DFT results

Compound, Symmetry, Functional, Magnetic moment per atom [μB per atom]
ScBiBa2O6, "Fm-3m, cubic", r²SCAN, 0.00
Mg9Sc9KB30, "P31m, trigonal", LDA, 0.00
SnTi3Pb2Ba6O18, "Cm, monoclinic", r²SCAN, 0.00
scheelite VScO4, -, r2SCAN+U, 0.00
PbGe24Si11O72, "P222, orthorhombic", r²SCAN, 0.00
NaLiNi3Ga5, P4/nmm, r2SCAN+rVV10, 0.00
AsSeBr, P21/c, r2SCAN+rVV10, 0.00
Mn14CuS14I, "I-4, tetragonal", HSE, 0.00
Mo2SiB2, "I-4m2, tetragonal", r²SCAN, 0.00
Al2MnB, "Pmmn, orthorhombic", r²SCAN, 0.00
Ga6La, "C2/m, monoclinic", r²SCAN, 0.00
Zr2O, "I4_1/amd, tetragonal", r²SCAN, 0.00